Simulation summary

HfZr₃N₄ (112̄0) (P6̄m2), 4.7 Å thick film; PET-OMAD-S (machine-learned potential); surface energy 2.55 J/m²
Al₆PAs₃Sb₂ (Cm), neutral As-site vacancy (VAs) (site 3 of 3), 36 atoms per supercell; HSE03; calculated widest gap near the Fermi level 0.462 eV; calculated gap between filled and empty levels 0.000 eV